Calculated properties

[GGA-PBEsol] hydroxylated (101) face of α-cristobalite SiO2 with 4.9 OH nm⁻² present as single silanols, band of the bend of OH bonded to Hf (one mode per cell) at the reacting site after the step Hf-O-H* + ZnEt2 → Hf-O-ZnEt* + C2H6 (earlier: HfCl4 binds at O-H and loses Cl as HCl, then H2O replaces the grafted group's Cl with OH, releasing HCl (three times)), computational cell 1.6 nm² in area (remark: not checked against measurements; another conformer than in r2SCAN+rVV10; the product may have lower forms; less sure, as it couples to atoms that were held): infrared intensity I_⊥ (per cell, field perpendicular to the surface plane) = 13 km/mol